Calculated properties

Sr2Ca2As2O (space group I4/mmm) / r2SCAN / E_form: -1.98 eV atom⁻¹